BaHfP2O8 (P-3m1), -0.75% biaxial strain in the (0001) plane | revPBE0 | calculated electronic band gap: 7.11 eV
TaRu5Si4 (P4/mmm), -1.5% biaxial strain in the (110) plane | DFT-PBEsol | V/N: 12.7 Å3/atom
Sc2C (P-3m1), +1% biaxial strain in the (0001) plane | DFT (LDA) | calculated electronic band gap: 0.00 eV
Br2 La1 (R3m) | rVV10 | lowest optical-branch frequency at the BZ center (negative for an imaginary mode): 90.94 1/cm
Br1 Se2 (C2/m) | r2SCAN+D4 (remark: doubtful: it includes the strain energy of another functional's geometry) | formation energy from the elements: -0.13 eV atom⁻¹
Al1 In1 N2 (R-3m), -0.8% biaxial strain in the (11-20) plane | DFT-r2SCAN | V/N: 10.3 Å3/atom
Bi1 Cd1 Cl6 K1 (P312) | DFT-HSE06 | conduction-band effective mass: 1.06 m_0
Au2 Ga1 Ni1 (P4/mmm) | DFT-HSE06 | calculated electronic band gap: 0.00 eV
CsCoS2 (Immm), -3.6% uniaxial strain along [001] | DFT-r2SCAN | net magnetic moment μ: 0.94 μB/atom
Ca2 Ir1 (Fm-3m) | mBEEF | N(E) within ~0.2 eV of E_F: 0.821 states/eV per atom | ⟨v_F⟩: 3.806 10⁵ m/s
Rb2KAlF6 (P-3m1) | DFT-HSE06 | density ρ: 2.734 g/cm³ | mean nearest-neighbour distance: 2.097 Å | lattice parameter along the a axis: 6.151 Å | lattice parameter c: 6.506 Å | mean distance d_avg of the 6 nearest atoms from the K site: 2.640 Å [observed: Rb2KAlF6 (elpasolite, Fm-3m): density 3.554 g/cm³ (single crystal, 293 K, X-ray density, single-crystal X-ray diffraction)]
Fe2 Mn3 Ni1 (C2/m) | DFT-PBEsol (remark: not the ground state; doubtful) | longitudinal acoustic velocity (polycrystalline average): 6.966 km s⁻¹ | transverse sound velocity v_t of the polycrystalline aggregate: 4.109 km s⁻¹ | θ_D^el: 622.9 K
Ag1 Sn4 (Ccce) | DFT-r2SCAN | N(E) within ~0.4 eV of E_F: 0.440 states/eV per atom | maximum phonon frequency at Γ (simulation cell): 135.6 1/cm
Bi2 Li4 Sr1 (R-3m) | BEEF-vdW | calculated electronic band gap: 0.54 eV
Bi1 Lu2 O6 Sb1 (R3) | DFT-r2SCAN (remark: without LO-TO splitting) | ω_max(Γ): 698 1/cm
CrSi2-type TaGe2, at 10 GPa | DFT-HSE06 | calculated electronic band gap: 0.00 eV [observed: TaGe2 (C40, P6222) at ambient pressure: band gap 0 eV (a metal, no gap)]
Cs2 Ge1 Hg1 Se4 (I-42m) | PET-OMAD-S (machine-learned potential) | incompressibility: 20 GPa
Cu1 Mo1 Rh2 (Pmmm) | DFT-HSE06 | lowest optical-branch frequency at the BZ center (negative for an imaginary mode): 128.3 1/cm
HfZn5 (Cmmm) | r2SCAN-L | N(E) within ~0.2 eV of E_F: 0.345 states/eV per atom
Na2 Sn1 Sr1 Te4 (I-42m) | DFT (LDA) | calculated direct band gap: 0.359 eV
Hg1 O1 (I4/m) | DFT-r2SCAN | calculated direct band gap: 1.551 eV
ScTiFe3Re (R3m) | DFT-PBEsol (remark: not the ground state) | net magnetic moment μ: 0.33 μB/atom
CdHgSe2 (Cm) | optB86b-vdW | formation energy from the elements: -0.34 eV atom⁻¹
InBiS2 (C2/m) | DFT-r2SCAN | N(E) within ~0.4 eV of E_F: 0.136 states/eV per atom
Al1 Bi1 La1 O6 Sc1 (R3) | DFT-PBEsol | formation energy from the elements: -2.88 eV atom⁻¹
Cu2 La2 N1 Sb2 (I4/mmm) | DFT-HSE06 | lowest optical-branch frequency at the BZ center (negative for an imaginary mode): 29.15 1/cm
Li2 O3 Sn1 (Cmmm), -1.2% uniaxial strain along [100] | DFT (LDA) | V/N: 10.3 Å3/atom
In1 Zn1 Zr2 (I4/mmm) | DFT-PBEsol | C13: 89.90 GPa | C33: 151.5 GPa | C44: 89.49 GPa | ħω_p (directional average): 4.541 eV | intraband plasma frequency ω_p (E ∥ ab): 5.051 eV | intraband plasma frequency ω_p (E ∥ c): 3.292 eV
Hf1 Nb1 Zn6 (P4/mmm) | DFT-r2SCAN | formation energy from the elements: -0.20 eV atom⁻¹
Ca3 Pb1 S4 (P4/mmm), at 6 GPa | PET-OMAD-S (machine-learned potential) | V/N: 21.4 Å3/atom
N4 Ru3 W1 (Pmm2) | LDA+SOC | calculated electronic band gap: 0.00 eV
Sn2BiSbTe5 (R3m) | r2SCAN+rVV10 | lowest optical-branch frequency at the BZ center (negative for an imaginary mode): 24.58 1/cm